At the HISS level, a Si dangling bond (backed by two Si and one O) near the interface of SiO2 on Si(001) (model 3) (0.8 Å into the Si from interface 2) (remark: one site in one model; one charge is only metastable; the same calculation in HSE06 failed its lab check) shows an E(0/-1) − EV, with EV of Si of 1.72 eV.